We ran r2SCAN meta-GGA on La2Pd4ZnGe3 (P-4m2) and found that its unscreened plasma frequency is 3.88 eV, its rms Fermi velocity ⟨v_F²⟩^(1/2) is 4.74 ×10⁵ m/s, its ρ0λ product is 16.7 ×10⁻¹⁶ Ω m², its smallest principal plasma frequency is 3.07 eV, its largest intraband plasma frequency is 4.22 eV and its ρ × λ (best axis) is 14.0 ×10⁻¹⁶ Ω m².
When Co4La8Ba (No. 87) is calculated with r2SCAN meta-GGA, the unscreened plasma frequency is 1.97 eV, the rms Fermi velocity ⟨v_F²⟩^(1/2) is 2.58 ×10⁵ m/s, the ρ0λ product is 34.7 ×10⁻¹⁶ Ω m², the smallest principal plasma frequency is 1.63 eV, the largest intraband plasma frequency is 2.53 eV and the ρ × λ (best axis) is 22.0 ×10⁻¹⁶ Ω m².
When VWCrRh9 (R3m) is calculated with r2SCAN meta-GGA, the unscreened plasma frequency is 4.19 eV, the rms Fermi velocity ⟨v_F²⟩^(1/2) is 3.62 ×10⁵ m/s, the ρ0λ product is 11.0 ×10⁻¹⁶ Ω m², the smallest principal plasma frequency is 3.12 eV, the largest intraband plasma frequency is 4.64 eV and the ρ × λ (best axis) is 9.29 ×10⁻¹⁶ Ω m².
We ran r2SCAN meta-GGA on Pt8Ru (No. 139) and found that its unscreened plasma frequency is 6.01 eV, its rms Fermi velocity ⟨v_F²⟩^(1/2) is 4.81 ×10⁵ m/s, its ρ0λ product is 7.67 ×10⁻¹⁶ Ω m², its smallest principal plasma frequency is 5.90 eV, its largest intraband plasma frequency is 6.21 eV and its ρ × λ (best axis) is 7.14 ×10⁻¹⁶ Ω m².
We ran r2SCAN meta-GGA on WVB2 (No. 26) and found that its unscreened plasma frequency is 5.32 eV, its rms Fermi velocity ⟨v_F²⟩^(1/2) is 4.81 ×10⁵ m/s, its ρ0λ product is 9.44 ×10⁻¹⁶ Ω m², its smallest principal plasma frequency is 4.82 eV, its largest intraband plasma frequency is 6.05 eV and its ρ × λ (best axis) is 7.70 ×10⁻¹⁶ Ω m².
We ran r2SCAN meta-GGA on W3V8Nb (No. 156) and found that its unscreened plasma frequency is 3.26 eV, its rms Fermi velocity ⟨v_F²⟩^(1/2) is 3.23 ×10⁵ m/s, its ρ0λ product is 15.9 ×10⁻¹⁶ Ω m², its smallest principal plasma frequency is 2.77 eV, its largest intraband plasma frequency is 3.47 eV and its ρ × λ (best axis) is 14.6 ×10⁻¹⁶ Ω m².
We ran r2SCAN meta-GGA on GaPd3Sr3 (No. 12) and found that its unscreened plasma frequency is 2.67 eV, its rms Fermi velocity ⟨v_F²⟩^(1/2) is 4.02 ×10⁵ m/s, its ρ0λ product is 30.9 ×10⁻¹⁶ Ω m², its smallest principal plasma frequency is 1.97 eV, its largest intraband plasma frequency is 3.09 eV and its ρ × λ (best axis) is 24.5 ×10⁻¹⁶ Ω m².
When Ru6TaY5 (No. 71) is calculated with r2SCAN meta-GGA, the unscreened plasma frequency is 5.28 eV, the rms Fermi velocity ⟨v_F²⟩^(1/2) is 6.35 ×10⁵ m/s, the ρ0λ product is 11.7 ×10⁻¹⁶ Ω m², the smallest principal plasma frequency is 4.88 eV, the largest intraband plasma frequency is 5.81 eV and the ρ × λ (best axis) is 9.82 ×10⁻¹⁶ Ω m².
When Pd8Mn2Te (No. 12) is calculated with r2SCAN meta-GGA, the unscreened plasma frequency is 3.10 eV, the rms Fermi velocity ⟨v_F²⟩^(1/2) is 3.60 ×10⁵ m/s, the ρ0λ product is 20.4 ×10⁻¹⁶ Ω m², the smallest principal plasma frequency is 2.90 eV, the largest intraband plasma frequency is 3.26 eV and the ρ × λ (best axis) is 19.0 ×10⁻¹⁶ Ω m².
We ran r2SCAN meta-GGA on TaMn3Rh4 (P4/mmm) and found that its unscreened plasma frequency is 2.72 eV, its rms Fermi velocity ⟨v_F²⟩^(1/2) is 4.52 ×10⁵ m/s, its ρ0λ product is 32.1 ×10⁻¹⁶ Ω m², its smallest principal plasma frequency is 2.03 eV, its largest intraband plasma frequency is 3.01 eV and its ρ × λ (best axis) is 26.9 ×10⁻¹⁶ Ω m².
When Zn4Cu5Ca2 (No. 69) is calculated with r2SCAN meta-GGA, the unscreened plasma frequency is 5.13 eV, the rms Fermi velocity ⟨v_F²⟩^(1/2) is 6.37 ×10⁵ m/s, the ρ0λ product is 13.4 ×10⁻¹⁶ Ω m², the smallest principal plasma frequency is 4.65 eV, the largest intraband plasma frequency is 5.94 eV and the ρ × λ (best axis) is 10.4 ×10⁻¹⁶ Ω m².
We ran r2SCAN meta-GGA on Sc6PSe3S2 (No. 12) and found that its unscreened plasma frequency is 3.31 eV, its rms Fermi velocity ⟨v_F²⟩^(1/2) is 4.22 ×10⁵ m/s, its ρ0λ product is 20.5 ×10⁻¹⁶ Ω m², its smallest principal plasma frequency is 2.41 eV, its largest intraband plasma frequency is 3.76 eV and its ρ × λ (best axis) is 16.5 ×10⁻¹⁶ Ω m².